{"compound": "Na₂WMn₃O₈", "space_group": "C2/c", "method": "DFT (r2SCAN)", "maximum atom-resolved spin moment [μB]": 4.480}